Simulation summary

r²SCAN+rVV10 predicts that one He atom in a-Al2SiO5 (at one cell's bottleneck, in a ring of 4 Al, 2 Si and 6 O atoms, centred 1.73 Å from the nearest atom of the undisturbed glass, closest contact He to O 2.11 Å) (remark: not checked against measurements; a learned potential made the glass) has a permeation barrier (highest point on the lowest-barrier path through the glass, relative to the free gas) of 0.94 eV, a migration energy Em (deepest site to the peak of the lowest-barrier path across the glass) of 0.96 eV and a ZPE-corrected minus uncorrected permeation barrier of 0.07 eV.
PBE0-D3(BJ)//ωB97X-D3(BJ) gives the gas-phase dissociative ionization e⁻ + CH2FBr → CHFBr + H⁺ + 2 e⁻ a thermochemical threshold Eth(0 K) of 17.68 eV.
r²SCAN-D4//ωB97X-D3(BJ) gives the gas-phase dissociative electron attachment e⁻ + Ru(CO)3(py) → Ru(CO)3⁻ + pyridine (py: pyridine) (remark: not checked against measurements) a thermochemical threshold Eth(0 K) of -0.29 eV.
ωB97M-V//ωB97X-D3(BJ) predicts that the gas-phase dissociation GeCl2(OMe)⁻ → GeCl2 + OCH3⁻ (remark: not checked against measurements) has a 0 K dissociation energy of 3.69 eV.
B2GP-PLYP-D3(BJ)//ωB97X-D3(BJ) gives gas-phase YI3 fragmenting into YI2 and atomic iodine (remark: not checked against measurements) a bond cleavage energy at 0 K of 3.84 eV.
r2SCAN gives an In atom (bonded to 6 O; 3.67 Å from the defect) at an O vacancy (charge 0; the missing O was bonded to 1 In, 1 Ga and 2 Zn; nearest metals In at 1.7 Å, Zn at 1.9 Å, Zn at 2.1 Å, Ga at 2.6 Å and In at 3.3 Å) in amorphous InGaZnO4 (remark: not checked against measurements; a learned potential made the glass; with the core hole its sign may differ) an In 1s BE shift (initial state only) vs. mean In BE of the defect-free film of 0.24 eV and an initial-state indium 1s core-electron binding energy minus that of the same atom without the defect of 0.00 eV.
r²SCAN+SOC + Boltzmann transport with a constant relaxation time gives YAl2Si2 (P-3m1) (r2SCAN structure) (remark: the same calculation in r2SCAN missed its lab check on Hall coefficients for a constant mean free path; so anisotropic that a polycrystal's value can lie far from the mean) an ordinary RH at 295 K (H ∥ a, low-field limit, negative if electron-like) of -1.71 ×10⁻¹⁰ m³/C, an initial slope dρ_H/dB of the ordinary Hall resistivity at 295 K for B ∥ c (negative if electron-like) of -2.09 ×10⁻¹⁰ m³/C and a directionally averaged low-field Hall coefficient R0 at T = 295 K of -1.84 ×10⁻¹⁰ m³/C.
PBEsol on r²SCAN geometries gives Sn migration by the interstitial mechanism in MoSi2 (I4/mmm) (remark: not checked against measurements; may not be converged with the cell's size; a lower, disordered structure isn't counted) an E_sol of Sn at the highest saddle point (μ_Sn = E_bulk) of 9.66 eV.
DD-PBE0 on r²SCAN geometries predicts that Ir interstitial in hydrogenated amorphous silicon carbonitride (a-SiCN:H, 39 at.% H) (charge -1, Fermi level at mid-gap, mean over cells' lowest sites) (remark: not checked against measurements; the glass is a bond-switching model) has a formation energy with μ_Ir set to the energy of an isolated Ir atom of -4.31 eV.
LAK on r²SCAN geometries gives InGaZnO4 (R3m) with Ge on 11.1% of the Ga sites (1.4×10²¹ cm⁻³) (crystal with Ga and Zn in separate layers, periodic array of neutral dopants, at the undoped r2SCAN lattice, no spin-orbit coupling) (remark: the same calculation in HSE06 missed its lab check) a conductivity effective mass along c (pristine host, rigid-band model, same electron density) of 0.518 m0 and a m*_opt ⊥ c (undoped host, rigid bands, same n) of 0.444 m0.
harmonic transition-state theory on rev-vdW-DF2 predicts that SiIOC(CH3)(CHC(CH3)(O))_ad → acac_ad + SiI_ad on NiSi2(111) (Si termination) (acac: acetylacetonate) (remark: this method missed its lab check on barriers) has a log10 kf(200 °C) in s⁻¹ of 1.2, a log10 kf(300 °C) in s⁻¹ of 3.5, a log10 kf(400 °C) in s⁻¹ of 5.1 and a log10 of the reverse rate coefficient in s⁻¹ per surface site at 300 °C, for unit coverages of the reacting species of 6.6.
transition-state theory on HSE06-D3(BJ)//r²SCAN+rVV10 predicts that (1-ethyl-1,4-cyclohexadiene)(ethylbenzene)ruthenium adsorbed on amorphous Al2O3 surface with an OH density of 7.2 nm⁻² (1.11 nm² cell, gas at 10 Pa) (remark: not checked against measurements; one patch of a glass that a learned potential made; the slab has a lower form) has a lg θeq for molecular adsorption at 250 °C, with no reactions considered of -2.5.
transition-state theory on rev-vdW-DF2//r²SCAN+rVV10 gives the reaction [C6H17N2Si]* + Ru(dmbd)(CO)3 → [C6H17N2Si]Ru(dmbd)(CO)2* + CO (Ru(dmbd)(CO)3 = tricarbonyl(2,3-dimethylbutadiene)ruthenium) at a full inhibitor layer of bis(dimethylamino)dimethylsilane (bound by SiMe2(NMe2)2 → SiC6H17N2* + ½ H2; 1.9 per nm²) on clean (0001) facet of Ru (1.57 nm² cell, gas at 10 Pa) (remark: not checked against measurements; an unconfirmed saddle; with estimated vibrations) a log10[k(250 °C)/s⁻¹] for the adsorbed precursor state reacting of -3.4.
PBEsol ΔSCF on r²SCAN+rVV10 geometries predicts that a C atom (in CH3; bonded to 3 H, and to Si of the surface) of reacted HfCp2Me2 (split into C11H13ClHf (with Cl from the slab, with no bond to the surface) and CH3 (on Si)) on Si(100)-(2×1):Cl with Cl–Si–Si–Cl dimers (coverage 0.85 per nm²) (remark: its lab check passed, but had no case like this; other products may be lower) has a C 1s binding energy (referenced to the vacuum level of the adsorbate-free surface, calibrated to one measured line) of 289.03 eV.
LDA predicts that a parallel-stacked WS2/MoS2/WS2 sandwich structure (AbA BcB AbA) (sites lettered from the bottom, anions in capitals, strained to a common lattice) (remark: not checked against measurements) has an in-plane lattice constant of 3.127 Å, an electrostatic potential jump from the vacuum below to the vacuum above of 0.0 mV and a vertical electric polarisation P_2D (upwards taken as positive) of 0.000 pC/m.
ωB97M-V//ωB97X-D3(BJ) gives gaseous InH3(NMe3) (name: trihydrido(trimethylamine)indium) (remark: not checked against measurements; the ion is at best metastable) a VDE of the anion (dissociated into weakly bound fragments) of 1.28 eV.
ωB97M-V//ωB97X-D3(BJ) predicts that neutral loss of NSi2H6 on electron ionization of gaseous AlCl2(NSi2H6) (products: AlCl2⁺ + NSi2H6 + 2 e⁻) (remark: not checked against measurements) has a thermochemical threshold Eth(0 K) of 12.58 eV.
LC-ωPBE-D3(BJ)/SMD//B3LYP-D4 gives Si-Si bond cleavage in Si(SiH3)(OH)F-SiH3 (a cluster model of silicon) by F⁻ in aqueous solution (3 further explicit waters, etchant at 1 mol/L, associative path) (remark: this method missed its lab check) a reactant-complex free energy at 25 °C, referenced to the free reactants of 20.1 kJ/mol, a ΔG of the first intermediate (adduct) vs. separated reactants at 25 °C of 9.4 kJ/mol, a Gibbs free energy of TS2 (Si–Si bond cleavage) relative to the separated reactants at 25 °C of 67.4 kJ/mol, a Gibbs free energy of the second intermediate (bond cleaved, new group on the central atom) relative to the separated reactants at 25 °C of 53.8 kJ/mol, a free energy at 25 °C of the third activated complex (2 hydrogen transfers) with the separated reactants taken as zero of 61.3 kJ/mol and a relative free energy of the product complex (PC) at 25 °C, with the sum of the isolated reactants set to zero of -93.8 kJ/mol.
PBEsol + Landauer transport predicts that Al substituting for Si at the Σ5 (310)[001] symmetric tilt grain boundary in fluorite CoSi2 (1.12 solute atoms per nm²) (remark: the same calculation in r2SCAN missed its lab check on pure metals' clean boundaries; a lower structure may exist; may not be converged) has a solute contribution to the specific grain boundary resistance of 0 fΩ m², a RA of 2.23 fΩ m², a mean reflection coefficient for electrons of 64.3 % and an area-normalised Landauer conductance, G/A of 0.2886 ×10¹⁵ S/m².
transition-state theory on optB88-vdW//r²SCAN+rVV10 predicts that the reaction HfCl4 → HfCl3* + Cl* at a full inhibitor layer of CF3COOH (bound by CF3COOH → C2O2F3* + ½ H2; 6.1 per nm²), less one molecule per cell, on clean (111) facet of Cu (1.48 nm² cell, gas at 10 Pa) (remark: not checked against measurements; from a constrained structure, not a true saddle; the inhibitors move aside, over an unknown barrier; the top may be a constrained point on the way into the layer; with estimated vibrations) has a kB T² d ln k/dT for the reaction from the adsorbed state at 250 °C of 0.58 eV, a log10[k(250 °C)/s⁻¹] for the adsorbed precursor state reacting of 8.4, a log10 of the reverse rate constant in s⁻¹ at 250 °C of 4.0 and a log10 of the site-normalized forward reaction rate in s⁻¹ at 250 °C, treating the reaction as irreversible of 2.7.
rev-vdW-DF2 predicts that the elementary step CH3C(C)NCCHN* → CH3C(C)NC* + HCN* on CoAl(110) with mixed Al/Co termination (remark: this method missed its lab check) has a forward activation barrier from the adsorbed reactant of 1.28 eV.
ωB97M-V without VV10//ωB97X-D3(BJ) predicts that gaseous SnF2I (name: difluoroiodotin) has a permanent dipole moment (PDM) of 3.02 D.
ωB97X-D3(BJ) gives gaseous GeF4(OH2)⁺ (doublet, in loosely held pieces, cation of: aquatetrafluorogermanium) (remark: DFT may falsely share the charge between the ion's pieces) a zero-point energy of 0.803 eV, a lowest vibrational frequency in the harmonic approximation of 29 cm-1 and a max. harmonic vib. freq. of 3538 cm-1.
one-shot HSE06 on r²SCAN+rVV10 orbitals and geometries predicts that a free-standing (100) slab of antipolar orthorhombic (Pbca) HfO2 with 6 cation layers (indexed on a 10.0 × 5.2 × 5.0 Å cell, 1×2 cell, bare) (remark: not checked against measurements; the k-mesh can miss a band edge) has an electron affinity measured from the bulk EC to the mean of the two surface vacuum levels of 2.54 eV.